First-principles data

Compound, Symmetry, Theory, Result
BaSb2O6, P-31m, DFT-HSE06, theoretical minimum vertical gap between the valence and conduction bands 5.01 eV; density 5.58 g cm⁻³; decomposition energy (negative if stable) -181 meV per atom
CoPtAsO6, P-31c, r²SCAN+U, formation enthalpy -1.09 eV atom⁻¹
Sn2Sb2Se5 (0001), P-3m1, DFT-r2SCAN, valence band maximum below the vacuum level 5.35 eV
KSrBAs2O8, Cc, DFT-r2SCAN, net magnetic moment μ 0.00 μB per atom
Sr2CaMoO6, I4/m, r²SCAN+rVV10, net magnetic moment μ 0.00 μB per atom
orthorhombic ZnSiN2, Pna21, evGW0, theoretical band gap 5.52 eV
CaCu(SeO3)2, C2/c, Boltzmann equation in r²SCAN+U, "relative contribution of phonon coherences to the lattice thermal conductivity at room temperature (BTE, r2SCAN+U) 10.29 %; average frequency-normalised phonon broadening at room temperature at the r2SCAN+U level 2.4 %"
Cs2PtS2, Immm, perturbation theory (r²SCAN), clamped-ion permittivity ε∞ used for AMSET transport calculations 5.3
Zn2HfO4, C2/m, r²SCAN's bands fitted to HSE06's (with spin-orbit coupling), E_CBM − E_VBM of the bands used (HSE06+SOC) 4.53 eV
ErCoC, P42/mmc, DFT-PBEsol, volume 14.2 Å^3/atom
KHf4S8, R-3m, DFT-r2SCAN, bulk elastic modulus 26 GPa
Li2CdGeTe4, I-42m, DFT-r2SCAN, formation enthalpy -0.61 eV atom⁻¹